DFT results

r2SCAN predicts that BaLaHf2O6 (P4/mmm) has a density of states within about 0.2 eV of the Fermi level of 0.427 states/eV per atom.